- orthorhombic TiLa₂O₅: HSE06 calculated Eg (direct) 5.33 eV, calculated band gap with SOC 5.19 eV, calculated density 5.47 g/cm3, E_compound − E_competing phases -38 meV/atom [measured: density = 5.5 g/cm³]
- tetragonal AlInHgS₄ (space group I-4, No. 82): HSE06+D3 calculated Eg (direct) 2.81 eV, calculated band gap with SOC 2.79 eV, calculated density 4.89 g/cm3, E_compound − E_competing phases 50 meV/atom
- orthorhombic Mo₃AgO₁₀ (space group Pnna, No. 52): r2SCAN+U calculated Eg (direct) 1.06 eV
- BeHf4Zr2Cl12 (space group P-1): r2SCANh calculated Eg (direct) 1.74 eV, calculated density 4.96 g/cm3
- tetragonal TaSn₂Ba₃KO₁₀ (space group P4/mmm, No. 123): HSE06 calculated Eg (direct) 2.62 eV
- monoclinic TaNiBiCaO₆ (space group Pc, No. 7): HSE06 calculated Eg (direct) 4.38 eV, calculated density 8.03 g/cm3, E_compound − E_competing phases 40 meV/atom
- Na3CuNb2Sb2O12 (space group P-1): HSE06 calculated Eg (direct) 2.02 eV
- B5C3N4 (space group R-3m): HSE06 calculated Eg (direct) 2.18 eV
- CsSiTe2 (space group C2/m): HSE06 calculated Eg (direct) 1.82 eV, calculated band gap with SOC 1.44 eV
- BaCa2(O2)3 (space group P-1): HSE06 calculated Eg (direct) 5.01 eV, calculated band gap with SOC 4.98 eV
- cubic MgCa₃Si₄O₁₂ (space group Ia-3, No. 206): HSE06 calculated Eg (direct) 6.70 eV
- triclinic Sr₄Be₄P₄O₁₉H₃F (space group P1, No. 1): HSE06 calculated Eg (direct) 7.67 eV, calculated density 3.52 g/cm3, E_compound − E_competing phases 4 meV/atom